Calculated properties

Q: What does hybrid DFT (HSE06) give for interstitial hydrogen close to the interface of a HfO2/SiO2 bilayer on (001)-oriented Si0.75Ge0.25 biaxially strained to the Si lattice constant (0.4 Å inside Si0.75Ge0.25 from interface 4, where its bottom (001) surface meets SiO2, bonds to 2 Si in charge state +1 and to 1 Si in charge state -1) (remark: one site in one model; shallow levels aren't counted; its depth differs with its charge)?
A: The stable charge across the gap of Si0.75Ge0.25 is -1 e.

Q: What does DFT (r2SCAN) give for a Si dangling bond (backed by three O) with added F near the interface of SiO2 on Si0.75Ge0.25(110) strained to Si (4.3 angstroms inside the SiO2 (amorphous) from interface 2) (remark: one site in one model; shallow levels aren't counted; a lower structure may be missing)?
A: The stable charge across the gap of Si0.75Ge0.25 is 0.00 e.